Compound & Space group & Method & First-neighbor distance r(Mg–Pd) [Å] & Nearest-neighbour spacing d(Mg–Mg) [Å] & First-neighbor distance r(Ca–Mg) [Å] \\
\hline
CaMg11Pd & C2/m & DFT-r2SCAN & 2.81 & 2.86 & 3.56 \\